Within rev-vdW-DF2, WBr adsorbed on Si-terminated tetragonal WSi2(112) is found to have a shortest adsorbate-to-substrate W–Si bond distance of 2.49 angstrom, a shortest bond from adsorbate W to surface W of 3.23 angstrom and an intra-adsorbate W–Br bond length of 2.42 angstrom.
Within r2SCAN+rVV10, W(NtBu)2(NMe2)2 adsorbed on bare C54-TiSi2(001) (coverage 0.64 per nm², intact) (remark: partly dissociated, with a bond stretched by over 18%; the thin slab distorts; the surface is metastable, as it has a lower form; a bond of the surface opens) is found to have a shortest W(adsorbate)-Si(surface) bond length of 2.55 angstrom, a shortest H(adsorbate)-Ti(surface) bond length of 2.16 angstrom, a shortest N(adsorbate)-Ti(surface) bond length of 1.90 angstrom, a largest change in tungsten-nitrogen bond length on adsorption of 0.447 angstrom, a largest change in carbon-nitrogen bond length on adsorption of 0.049 angstrom and a largest change in carbon-hydrogen bond length on adsorption of 0.030 angstrom.